formula; symmetry; theory; result
C13H10BrN3O2; P-1; r²SCAN+rVV10; energy of formation -0.11 eV/atom
YBiTe; I4/mmm; r²SCAN+rVV10; "states at the Fermi level per eV per atom of its element (Y 4d) 0.056; states at the Fermi level per eV per atom of its element (Bi 6s) 0.019; states at the Fermi level per eV per atom of its element (Bi 6p) 0.20; states at the Fermi level per eV per atom of its element (Te 5s) 0.00; states at the Fermi level per eV per atom of its element (Te 5p) 0.055"
Sr2Cu2S3; C2/m; r2SCAN; volume 20.5 Å³/atom
NaN3; R-3m; r2SCAN; "hole mass (in the ab plane) 3.4 m_e; hole mass (along c) 3.6 m_e"
Mg4AuSn; Pnma; r2SCAN; "field gradient Vzz (Sn) 21.6 ×10²¹ V/m²; field gradient's asymmetry (Sn) 0.40"
La4PtTe3; Cmmm; r²SCAN+rVV10; "mean Bader charge (La) 1.55 e; mean Bader charge (Pt) -2.07 e; mean Bader charge (Te) -1.37 e"
ordered Cs0.5Rb1.5WS4; P-3m1; r²SCAN + SOC; r2SCAN gap with the coupling 2.29 eV
Mg8NiPt2; Immm; r2SCAN; "colour CIELAB (L*) 82; colour CIELAB (a*) 4; colour CIELAB (b*) -2; colour CIELAB (C*) 4"